Calculated properties

PBEsol+DMFT gives the (001) surface of MnAsSe [P21/c] (5.3 Å film) a largest lasting magnetic moment of any d shell in the paramagnetic regime of 2.695 μ_B and a largest instantaneous d-electron local moment of 3.080 μ_B. GGA-PBEsol gives the (10$\bar{1}$1) face of Ag$_2$Li$_2$P$_2$Sr [R$\bar{3}$m] (7.4 Å thick film) an E$_{surf}$ of 1.15 J/m². v2-sregTM gives Na$_{Ti}$ (15-fold site) in hexagonal pentatitanium trisilicide (site fraction 1/20) a density of states within about 0.4 eV of the Fermi energy of 0.681 states/eV per atom. TM predicts that a neutral B vacancy (site 1 of 2) in MgScCo4B4 [P4/mmm] (40-atom cell, from the pure elements) (remark: doubtful: it includes the strain energy of another functional's geometry) has a formation enthalpy of 2.26 eV.